Calculated properties

r2SCAN+SOC run on ZnLaSi (100) (space group I-4m2, #119), film 8.5 angstroms in thickness (remark: doubtful: it includes the strain energy of another functional's geometry) finished: surface energy = 1.3 J/m2
r²SCAN run on TaHfCN (11-20) (space group P3m1, #156), film 9.3 angstroms in thickness finished: vacuum work function = 3.9 eV